{"compound": "Rb3TlCr2Br9", "space_group": "P-3m1", "method": "r2SCAN+U+rVV10", "average volume per atom [Å3/atom]": 32.9}
{"compound": "Rb6HgF12", "space_group": "R-3", "method": "r2SCAN", "average volume per atom [Å3/atom]": 22.2}
{"compound": "NbMnSn4", "space_group": "P6_222", "method": "r2SCAN", "average volume per atom [Å3/atom]": 22.0}
{"compound": "BaCaMg2Si2", "space_group": "P-3m1", "method": "r2SCAN", "average volume per atom [Å3/atom]": 26.1}
{"compound": "La5Ru2Ga", "space_group": "I4/mcm", "method": "r2SCAN", "average volume per atom [Å3/atom]": 27.7}
{"compound": "LiCu6Al", "space_group": "P-6m2", "method": "r2SCAN", "average volume per atom [Å3/atom]": 11.8}
{"compound": "MgTi5", "space_group": "Cm", "method": "r2SCAN", "average volume per atom [Å3/atom]": 18.0}
{"compound": "YSn5", "space_group": "Pmmn", "method": "r2SCAN", "average volume per atom [Å3/atom]": 26.4}
{"compound": "KPbRhO4", "space_group": "Imma", "method": "r2SCAN", "average volume per atom [Å3/atom]": 15.0}
{"compound": "Ti4Nb2C3As3", "space_group": "C2/c", "method": "r2SCAN", "average volume per atom [Å3/atom]": 13.6}
{"compound": "C32H26N2O2S4", "space_group": "P-1", "method": "r2SCAN+rVV10", "average volume per atom [Å3/atom]": 10.0}
{"compound": "ZnGaAl6", "space_group": "P4/mmm", "method": "r2SCAN", "average volume per atom [Å3/atom]": 15.9}
{"compound": "Fe4CoGa", "space_group": "P4/mmm", "method": "r2SCAN", "average volume per atom [Å3/atom]": 11.9}
{"compound": "Rb2MnSnSe4", "space_group": "Fddd", "method": "r2SCAN+rVV10", "average volume per atom [Å3/atom]": 32.5}
{"compound": "Ti4AuAlC2", "space_group": "P-6m2", "method": "r2SCAN", "average volume per atom [Å3/atom]": 13.8}
{"compound": "MnPt4Cu3", "space_group": "I4/mmm", "method": "r2SCAN", "average volume per atom [Å3/atom]": 13.8}